Simulation summary

Q: What does r²SCAN give for monoclinic Cm(IO3)3 (P21/c)?
A: The average QTAIM atomic volume of Cm is 16.6 Å³, the average atomic basin volume of iodine from Bader analysis is 17.8 Å³ and the average atomic basin volume of oxygen from Bader analysis is 15.3 Å³.

Q: What does r²SCAN give for cubic Tl2ThTeO6 (Fm-3m)?
A: The average atomic basin volume of thallium from Bader analysis is 24.0 Å³, the average atomic basin volume of thorium from Bader analysis is 17.4 Å³, the average atomic basin volume of tellurium from Bader analysis is 8.5 Å³ and the average atomic basin volume of oxygen from Bader analysis is 13.3 Å³.